| crystal | space group | case | functional | remark | ΔE$_{f}$ [eV atom⁻¹] |
|---|---|---|---|---|---|
| trigonal NbTiMoO$_{6}$ | P3m1, No. 156 | - | rVV10 | - | -2.31 |
| monoclinic K$_{2}$CaSnO$_{4}$ | P2/m, No. 10 | - | r2SCAN+D3(BJ) | doubtful: it includes the strain energy of another functional's geometry | -2.26 |
| monoclinic PdNi$_{5}$ | C2/m, No. 12 | spins ferromagnetic | PBEsol | - | 0.04 |
| orthorhombic PbAl$_{2}$HfO$_{6}$ | Amm2, No. 38 | - | HSE06 | - | -2.80 |
| tetragonal AcInOSe$_{2}$ | P4/nmm, No. 129 | - | r²SCAN | - | -2.04 |
| PbSiCSn | Pmm2 | - | HSE06 | doubtful: it includes the strain energy of another functional's geometry | 0.71 |
| monoclinic Ir$_{2}$Bi$_{5}$O$_{12}$ | C2/m, No. 12 | - | MACE-MPA-0 (machine-learned potential) | - | -1.23 |
| cubic Cr$_{3}$Au | Pm$\bar{3}$n, No. 223 | - | PBEsol | - | 0.30 |
| Zn2In2N2SO | Pm | - | PBEsol | - | -0.48 |
| hexagonal ScTiNi | P$\bar{6}$2m, No. 189 | - | optB86b-vdW | doubtful: it includes the strain energy of another functional's geometry | -0.34 |
| tetragonal InGaSb$_{2}$ | P$\bar{4}$m2, No. 115 | - | HSE06 | doubtful: it includes the strain energy of another functional's geometry | 0.03 |
| cubic CrMn$_{2}$Pd | Fm$\bar{3}$m, No. 225 | - | HSE06 | doubtful: it includes the strain energy of another functional's geometry | -0.18 |